Computed values

Calculations on FeN₄ [No. 2] with TM yield a largest on-site spin moment of 0.000 μB.
With PBEsol, we obtain for AlGaS₃ [No. 9] a longitudinal acoustic velocity (polycrystalline average) of 4.714 km/s, a S-wave velocity of the polycrystalline material of 2.854 km/s and a Debye temperature (elastic) of 338.7 K.
Calculations on Co4Al5Si3 [P-43m] with r²SCAN yield a mass per unit volume of 4.566 g/cm^3, a mean nearest-neighbour (NN) spacing of 2.358 Å, a lattice constant a of 5.490 Å, an average distance from Si to its 4 nearest neighbors of 2.358 Å and an average distance from Al to its 4 nearest neighbors of 2.389 Å.
With r²SCAN, we obtain for Sc₄CuPd₃ [No. 123] an atomic volume of 17.6 Å^3/atom.
Calculations on Zn2Hg4Se5Te [P3m1] (+3% biaxial strain in the (10-10) plane, other dimensions held) with PET-MAD-S 1.6 (machine-learned potential) yield a strain energy Es of 16.75 meV/atom and a mean in-plane normal stress in the tension-positive convention of 2.970 GPa.
With rev-vdW-DF2, we obtain for BSe [No. 166] (P = 0.5 GPa) a wavenumber of the lowest-lying optical phonon at the Brillouin zone centre (negative if imaginary) of 127.1 cm^-1.
Calculations on L12 TiIr₃ (-1% isotropic strain within the (111) plane) with r²SCAN (remark: without LO-TO splitting) yield a top zone-centre optical mode of 225 cm^-1.
Calculations on CuInSn [P42/mmc] (on the lattice of AuInSn) with PBEsol yield a phonon resistivity ρph perpendicular to c at room temperature of 12.05 μΩ cm, a c-axis ρe-ph at room temperature of 12.97 μΩ cm, an electron-phonon interaction constant lambda of 0.602 and an electron mean free path (EMFP) at room temperature of 8.498 nm.
With r²SCAN, we obtain for In6BiSbTe4 [C2/m] an atomic volume of 29.8 Å^3/atom.
Calculations on AlGa₃N₂As₂ [No. 156] (P = 4 GPa) with r2SCAN+D3(BJ) yield an electronic density of states near the Fermi level (within about 0.2 eV) of 0.064 states/eV per atom.
Calculations on HfSi₃C₄ [No. 160] with LAK (remark: doubtful: it includes the strain energy of another functional's geometry) yield a ΔEf of -0.16 eV atom⁻¹.
Calculations on WMo2Al [Ama2] with r²SCAN yield an electron-phonon interaction constant lambda of 0.385 and an electron mean free path (EMFP) at room temperature of 6.069 nm.